| Compound | Case | Method | Remark | Shortest cell edge in the pseudocubic setting [Å] | Pseudocubic lattice parameter b_pc, with a_pc ≤ b_pc ≤ c_pc [Å] | Largest pseudocubic lattice parameter [Å] |
|---|---|---|---|---|---|---|
| tetragonal (P42/nmc) HfO2 supercell with 12.5 Al atoms per 100 cation sites and 3.12 compensating vacancies per 100 O sites, with the dopants filling consecutive cation planes stacked along [001] of the polar phase | unstrained Hf28Al4O62 supercell | GGA-PBEsol | not checked against measurements; the tetragonal cell is distorted, and is tetragonal only on average | 5.016 | 5.059 | 5.183 |